Computed values

According to DFT-PBEsol, KGaSiO4 (P63) has an effective mass of electrons of 0.46 m₀. According to GFN1-xTB (tight binding), W2Mo2Se7Te (P3m1) (under biaxial strain of +1% in the (0001) plane) has an effective mass of electrons of 0.93 m₀. According to r2SCAN+rVV10, MgZnO2 (R-3m) has an effective mass of electrons of 0.31 m₀. According to revPBE+D3(BJ), Li2PbMgP2O8 (P-3) (remark: doubtful) has an effective mass of electrons of 0.74 m₀. At the PBE+D3(BJ) level, wurtzite aluminium nitride (P63mc) (uniaxial ε_[11-20] = -2.4%, ε⊥ = 0) shows an effective mass of electrons of 0.37 m₀. At the DFT (LDA) level, In2GaAl3P6 (P3m1) shows an effective mass of electrons of 0.14 m₀. According to PBE+U, Pb3ZrTi2O9 (Pm) has an effective mass of electrons of 0.35 m₀. At the WC level, NaSr3BiO6 (R-3c) (ε_[1-100] = +2.4%, uniaxial) shows an effective mass of electrons of 0.43 m₀. At the DFT-PBEsol level, HfGeSi4N8 (Pm) shows an effective mass of electrons of 0.56 m₀. According to DFT-PBEsol, a free-standing 2D crystal of WMoS4 (-2% in-plane uniaxial strain perpendicular to the shortest lattice vector) (remark: doubtful) has an effective mass of electrons of 0.69 m₀. At the DFT (LDA) level, InGa4N5 (I-4) shows an effective mass of electrons of 0.13 m₀. At the PBE+D3(BJ) level, CuP2SbSe6 (P-31c) (+0.8% biaxial strain in the (11-20) plane) shows an effective mass of electrons of 0.14 m₀.